[CCSD(T)//PBE0-D3(BJ)] gas-phase reaction Ca(dmap)2 + H2O → Ca(OH)(dmap) + Hdmap, dmap: 1-dimethylamino-2-propoxo (remark: not checked against measurements): enthalpy of reaction at 298 K = 58.6 kJ mol⁻¹
[PW6B95-D3(BJ)//ωB97X-D3(BJ)] ligand redistribution MoCl5(g) + Si2H6(g) → MoHCl4(g) + SiH3SiH2Cl(g) (remark: not checked against measurements): ΔH_rxn at 298 K = -24.5 kJ mol⁻¹
[ωB97M-V//ωB97X-D3(BJ)] gas-phase oxidative addition of HI to Co(CO)3 to form CoHI(CO)3 (remark: this method missed its lab check on transition metals' reaction enthalpies; the path may end in a higher isomer of the product): ΔH_rxn at 298 K = -104.6 kJ mol⁻¹, Gibbs free energy of reaction at 100 °C and 1 bar = -53.4 kJ mol⁻¹, Gibbs free energy of reaction at 200 °C and 1 bar = -39.1 kJ mol⁻¹, Gibbs free energy of reaction at 300 °C and 1 bar = -25.0 kJ mol⁻¹, Gibbs free energy of reaction at 400 °C and 1 bar = -10.8 kJ mol⁻¹
[PBE0-D3(BJ)//ωB97X-D3(BJ)] protolytic elimination of HCl from SiH2Cl2 + HCOOH to form SiH2ClOCHO in the gas phase: ΔH_rxn at 298 K = 11.6 kJ mol⁻¹
[r2SCAN-D4//ωB97X-D3(BJ)] the gas-phase ligand exchange CuI + Al(CH3)3 → Cu(CH3) + Al(CH3)2I (remark: not checked against measurements): ΔH_rxn at 298 K = 9.5 kJ mol⁻¹
[CCSD(T)//ωB97X-D3(BJ)] gas-phase ligand exchange RhCp(CO)2 + AlCl3 → RhCl(CO)2 + AlCpCl2 (remark: not checked against measurements): ΔH_rxn at 298 K = 178.1 kJ mol⁻¹
[ωB97M-V//PBE0-D3(BJ)] gas-phase reaction Al(tBu)3 + NH3 → Al(tBu)2(NH2) + isobutane (remark: not checked against measurements): enthalpy of reaction at 298 K = -129.0 kJ mol⁻¹, reaction Gibbs energy, ΔrG, at T = 298 K and p = 1 bar = -139 kJ mol⁻¹, reaction Gibbs energy, ΔrG, at T = 500 K and p = 1 bar = -146 kJ mol⁻¹, reaction Gibbs energy, ΔrG, at T = 700 K and p = 1 bar = -152 kJ mol⁻¹
[optB88-vdW//PBE0-D3(BJ)] gas-phase reaction SiF2(CH3)2 → C2H6 + SiF2 (remark: not checked against measurements): enthalpy of reaction at 298 K = 189.5 kJ mol⁻¹
[CCSD(T)//ωB97X-D3(BJ)] gas-phase formation of Al(SiHCl2)Cl2 and HCl from AlCl3 and SiH2Cl2 by silylation (remark: not checked against measurements): ΔH_rxn at 298 K = 150.4 kJ mol⁻¹
[r2SCAN+rVV10//PBE0-D3(BJ)] gas-phase reaction Al(dmap)I2 → Al(CH3NCH2CH(CH3)O)I2 + CH3, dmap: 1-dimethylamino-2-propoxide (remark: not checked against measurements): enthalpy of reaction at 298 K = 281.1 kJ mol⁻¹
[r2SCAN-D4//ωB97X-D3(BJ)] the gas-phase ligand exchange Rh(CH2CHCH2)3 + SiH2Cl2 → RhH(CH2CHCH2)2 + SiHCl2CH2CHCH2 (remark: not checked against measurements): ΔH_rxn at 298 K = 9.7 kJ mol⁻¹
[PW6B95-D3(BJ)//ωB97X-D3(BJ)] gas-phase reaction C6H5NH2 + Si(O)(OSiH3)2 → Si(OH)(OSiH3)2(NHC6H5), second reactant: a molecular model of a silanone, which is an Si=O; surface modeled: silica (remark: not checked against measurements): ΔH_rxn at 298 K = -261.1 kJ mol⁻¹